Calculated properties

formula, symmetry, functional, result
Na2 Ni2 Np1 Te4, C2/m, r2SCAN+rVV10, magnetic moment 0.2 Bohr magnetons per atom
Ba8RhAg2Au, P2/m, DFT (r2SCAN), Rh-site V_zz -1.57 ×10²¹ V/m²; Rh-site field-gradient asymmetry parameter 0.33; Ag-site V_zz 2.29 ×10²¹ V/m²; Ag-site field-gradient asymmetry parameter 0.63
Ca1 Cu2 La1, P63/mmc, DFT (r2SCAN), bare Drude plasma energy 3.63 eV; lowest principal unscreened plasma frequency 3.39 eV; lowest plasmon frequency 10.87 eV; −ε_1/ε_2 at 633 nm 0.56; solar absorptance of an opaque sample 43 %; daylight transmission at 10 nm thickness 41 %
C3H8Cl5N2NaO2Os, P-1, r2SCAN+rVV10, hull distance 174 meV/atom; atomization energy per atom 4.02 eV per atom; volumetric mass density 2.84 g/cm^3; heat of formation with spin-orbit effects included -0.685 eV per atom